Computed values

- α-cristobalite SiO<sub>2</sub>(101) with 4.9 Q3 silanols (single Si-OH) per nm², reaction Hf-O-H* + SiH3(NiPr2) → Hf-O-SiH3* + HNiPr2 (next cycle's ligand exchange; following O-H* + HfCl4 → O-HfCl3* + HCl and then O-HfCl3* + H2O → O-HfCl2(OH)* + HCl and then O-HfCl2(OH)* + H2O → O-HfCl(OH)2* + HCl and then O-HfCl(OH)2* + H2O → O-Hf(OH)3* + HCl; the grafted Hf is bonded to one O and one OH of the surface), lateral cell area of 1.63 nm²: transition-state theory on ωB97M-V//r2SCAN+rVV10 (remark: r2SCAN+rVV10 missed its lab check on barriers) log10 of the rate constant of crossing the barrier in s⁻¹ (from the adsorbed state, 100 °C) 7.6, log10 of the rate constant of crossing the barrier in s⁻¹ (from the adsorbed state, 200 °C) 8.5, log10 of the rate constant of crossing the barrier in s⁻¹ (from the adsorbed state, 300 °C) 9.1, log10 of the rate constant of crossing the barrier in s⁻¹ (from the adsorbed state, 400 °C) 9.5
- H_i in a-InGaZnO<sub>4</sub>, charge state -1, H bonded to Ga (1.60 Å) and Zn (1.82 Å), closest O 2.50 Å away from H: DFT-r2SCAN (remark: a learned potential made the glass; this method's wavenumbers just missed their lab check) highest harmonic wavenumber of H 1683 cm-1, Bader charge of H -0.41 e
- gas-phase dissociative electron attachment e⁻ + Se(NEtMe)(OH) → Se(OH)⁻ + NEtMe: ωB97M-V//ωB97X-D3(BJ) (remark: not checked against measurements) thermochemical threshold energy at 0 K 0.48 eV
- sapphire (Al<sub>2</sub>O<sub>3</sub>), B<sub>Al</sub> defect: DD-RSH-CAM (remark: the host's gap may be too wide) transition level above valence band (+1/0) 2.37 eV, transition level below conduction band (+1/0) 7.61 eV, transition level above valence band (0/-2) 8.38 eV, transition level below conduction band (0/-2) 1.60 eV